First-principles data

At the r2SCAN meta-GGA level, LiRh3Cu4In8(110) (Pm-3m, cubic) (remark: on the LiRhCu2In4 side of (110), C next to Li and Rh, O to In and Li) shows a barrier to splitting gaseous CO2 in r2SCAN of 0.12 eV, a barrier to splitting adsorbed CO2 in r2SCAN of 1.06 eV and a transition-state energy for splitting CO2 in r2SCAN of 0.12 eV.
At the r2SCAN meta-GGA level, Ni3HgIn2(10-10) (P6/mmm, hexagonal) (remark: on (10−10), C next to Ni, O to In and Ni) shows a barrier to splitting gaseous CO2 in r2SCAN of 0.99 eV, a barrier to splitting adsorbed CO2 in r2SCAN of 1.21 eV, a transition-state energy for splitting CO2 in r2SCAN of 0.99 eV and an energy of CO2's fragments side by side in r2SCAN of 0.18 eV.
At the r2SCAN meta-GGA level, Na4Bi2S(101) (I4/mmm, tetragonal) (remark: on (101), C next to Na, O to Bi and Na) shows a barrier to splitting gaseous CO2 in r2SCAN of 0.46 eV, a barrier to splitting adsorbed CO2 in r2SCAN of 1.23 eV, a transition-state energy for splitting CO2 in r2SCAN of 0.46 eV and an energy of CO2's fragments side by side in r2SCAN of 0.34 eV.